Calculated properties

[r²SCAN] rhombohedral HgMgSeS (R3m): E_f = -0.89 eV per atom